Task: estimate the GGA-PBE result for Zn2Cd4Se3Te3 (#8) (uniaxially strained by -1.2% along [010]).
Answer: me* 0.06 m0

In experiments on unstrained WO3 (P21/c), the electron mass is 0.9 m_e (298 K, approximate value).
Q: What does r²SCAN give for tetragonal WO3 (#130) (biaxially strained by +1.2% in the (001) plane) (remark: doubtful)?
A: The me* is 0.29 m0.

Q: What does TASK give for SnLi8O6 (#148)?
A: The me* is 0.72 m0.

Q: What does GGA-PBEsol give for Hf3ZrO8 (P1)?
A: The me* is 1.33 m0.

Q: What does GGA-PBEsol give for BaSrTi2O6 (Fm-3m) (-2.4% biaxial strain in the (001) plane)?
A: The me* is 0.54 m0.

Task: estimate the GGA-PBEsol result for Zn4SeTe3 (#160).
Answer: me* 0.09 m0

Q: What does rev-vdW-DF2 give for PbMgO2 (P4mm)?
A: The me* is 0.58 m0.

Q: What does revPBE give for Pb3ZrHfSnO9 (Pm) (+1% uniaxial strain along [100]) (remark: doubtful)?
A: The me* is 0.40 m0.

Task: estimate the GGA-PBEsol result for Zn2Mg2STe3 (#6).
Answer: me* 0.12 m0

Task: estimate the GGA-PBEsol result for CsGeI2Br (Pmmm).
Answer: me* 0.19 m0

Q: What does r²SCAN give for InScO3 (#194)?
A: The me* is 0.32 m0.

Q: What does LDA give for Be3CdF8 (#12)?
A: The me* is 0.62 m0.

Task: estimate the PBEsol+D3 result for Al3GaMg2O8 (#8) (uniaxially strained by -0.75% along [010]).
Answer: me* 0.34 m0

Task: estimate the GGA-PBE result for Ta3SbO10 (#25).
Answer: me* 0.62 m0

Q: What does GGA-PBE give for Pb2SeTe (#123) (uniaxially strained by +0.75% along [110]) (remark: doubtful: the gap is so narrow that the bands may be inverted)?
A: The me* is 0.14 m0.

Q: What does LDA give for AlLaSe3 (#194) (remark: doubtful: the gap is so narrow that the bands may be inverted)?
A: The me* is 0.23 m0.

Task: estimate the GGA-PBE result for Ag4SiCO6 (C2).
Answer: me* 0.55 m0

In the lab, SiC (α, wurtzite, P63mc) shows an electron mass of 0.6 m_e.
Q: What does GGA-PBEsol give for 27R-SiC (R3m)?
A: The me* is 0.39 m0.

Task: estimate the LDA result for Sn2SbTaO6 (#25).
Answer: me* 0.53 m0

Q: What does GGA-PBE give for a two-dimensional (2D) nanosheet of SnGeBi4Te8 (strained +1.2% along both in-plane axes)?
A: The me* is 0.10 m0.

Q: What does LDA give for ScAuBr4 (#12) (remark: doubtful)?
A: The me* is 0.91 m0.

Task: estimate the LDA result for Mg2Hg2SeSTe2 (#25).
Answer: me* 0.07 m0

Q: What does r²SCAN give for BaSi6N8 (#44) (biaxially strained by +1% in the (100) plane)?
A: The me* is 1.04 m0.

Task: estimate the GGA-PBE result for Hf2CaBaO6 (#121) (in the SrCaHf2O6 lattice).
Answer: me* 1.17 m0